MAB phase AlMn$_2$B$_2$ by r2SCAN+rVV10 -> energy released on reaction with solid magnesium 0.00 eV per Mg atom, first-stage gravimetric Mg uptake capacity 0.0 %
Cu3ScO6 (C2/m) by r2SCAN (remark: the crystal is unstable) -> energy released on reaction with solid magnesium 8.50 eV per Mg atom
Zr$_4$BN$_3$ (Pm$\bar{3}$m, #221) by r2SCAN -> energy released on reaction with solid magnesium 0.00 eV per Mg atom, first-stage gravimetric Mg uptake capacity 0.0 %
Zn$_2$Y$_2$Te (R$\bar{3}$m, #166) by r2SCAN -> energy released on reaction with solid magnesium 0.11 eV per Mg atom, first-stage gravimetric Mg uptake capacity 5.2 %
Al$_5$Pd$_2$Hf (I4/mmm, #139) by r2SCAN -> energy released on reaction with solid magnesium 0.13 eV per Mg atom, first-stage gravimetric Mg uptake capacity 11.5 %
TiHf$_2$N$_3$ (P$\bar{3}$m1, #164) by r2SCAN (remark: the crystal is unstable) -> energy released on reaction with solid magnesium 0.96 eV per Mg atom
MgCuGa (Amm2) by r2SCAN (remark: the crystal is unstable) -> energy released on reaction with solid magnesium 0.25 eV per Mg atom
Ta$_2$ScC$_3$ (Immm, #71) by r2SCAN -> energy released on reaction with solid magnesium 0.00 eV per Mg atom, first-stage gravimetric Mg uptake capacity 0.0 %
Dy3FeGe3 (C2/m, No. 12) by r2SCAN+rVV10 (remark: the crystal is unstable) -> energy released on reaction with solid magnesium 0.63 eV per Mg atom
Y3CrC3 (Cmcm) by r2SCAN -> energy released on reaction with solid magnesium 0.02 eV per Mg atom, first-stage gravimetric Mg uptake capacity 18.2 %
Cd$_3$Rh$_2$Y$_3$ (P$\bar{6}$2m, #189) by r2SCAN -> energy released on reaction with solid magnesium 0.25 eV per Mg atom, first-stage gravimetric Mg uptake capacity 6.0 %
Al$_5$Ni$_2$Y (Immm, #71) by r2SCAN -> energy released on reaction with solid magnesium 0.00 eV per Mg atom, first-stage gravimetric Mg uptake capacity 0.0 %